## wurtzite Al0.67Sc0.33N(0001) thin-film capacitor with its top and bottom Pt(111) electrodes shorted together, 8-cation-plane film, zigzag-chain ordered alloy, fcc Pt electrodes strained in-plane to match the film, sharp interfaces, single domain, Mo monolayer in place of the interfacial Pt plane of the top electrode, P directed toward the top interface
r2SCAN+rVV10 results
remark: not checked against measurements; an electrode reconstructed
Pz(film center)/Pz(bulk): 98 %